[B2GP-PLYP-D3(BJ)//ωB97X-D3(BJ)] gaseous BCl3(NH3), name: amminetrichloroboron (remark: not checked against measurements; the ion is at best metastable): vertical detachment energy (VDE) of the anion as a loosely bound fragment complex = 1.97 eV